Compound & Space group & System & Functional & Remark & Result \\
\hline
LiMnAsO4 & Pnma & - & PBE & not the ground state; doubtful & average nearest-neighbour interatomic distance 1.844 Å \\
SiSSe & P3m1 & 2D sheet, 3-layer stack & r2SCAN+D3(BJ) & - & average nearest-neighbour interatomic distance 2.368 Å; out-of-plane distance between the outermost atoms 14.76 Å; average layer spacing d$_{avg}$ 6.013 Å \\
AlPS$_{4}$ (aluminium thiophosphate) & I$\bar{4}$ & (100)-oriented surface, film thickness 5.5 Å & PBEsol & - & average nearest-neighbour interatomic distance 2.086 Å; film thickness measured between the outermost atomic centers 5.774 Å; shortest interatomic distance d$_{min}$ 2.053 Å \\
MgAl$_{4}$(10$\bar{1}$1) surface & R$\bar{3}$m & film thickness 5.0 Å & PBE & - & average nearest-neighbour interatomic distance 2.670 Å; film thickness measured between the outermost atomic centers 4.018 Å; shortest interatomic distance d$_{min}$ 2.601 Å \\